First-principles data

With DD-RSH-CAM, we obtain for P on O's site in wurtzite ZnO (space group P63mc) (remark: this charge state isn't settled) a minimum P–Zn interatomic distance in charge state -1 of 2.21 Å and a P dopant offset from the lattice site at q = -1 of 0.05 Å.
With DD-RSH-CAM, we obtain for P on Zn's site in ZnTe (space group F-43m) a minimum P–Zn interatomic distance in charge state -2 of 2.41 Å, a P dopant offset from the lattice site at q = -2 of 1.49 Å, a minimum P–Zn interatomic distance in charge state -3 of 2.31 Å and a P dopant offset from the lattice site at q = -3 of 1.68 Å.